First-principles data

Li2Ni3F8 (R-3m) by rev-vdW-DF2 → calculated band gap Eg 1.47 eV